ZnGaAlS4 (I-4) / r2SCAN meta-GGA / bulk modulus: 51 GPa
Y3MoO6 (R-3) / r2SCAN+U / bulk modulus: 159 GPa
hexagonal perovskite Ba3TmRu2O9 / r2SCAN meta-GGA / bulk modulus: 135 GPa
Ba2TeI2 (P-3m1) / r2SCAN+rVV10 / bulk modulus: 16 GPa
ordered Mg0.2Hg0.8Te (I-4) / r2SCAN+rVV10 / bulk modulus: 42 GPa
CaRuRhSi2 (I-4m2) / r2SCAN meta-GGA / bulk modulus: 128 GPa
hafnium lead carbide MAX phase / r2SCAN+rVV10 / bulk modulus: 140 GPa
ordered Mg0.2Zn0.8S (P3m1) / r2SCAN+rVV10 / bulk modulus: 76 GPa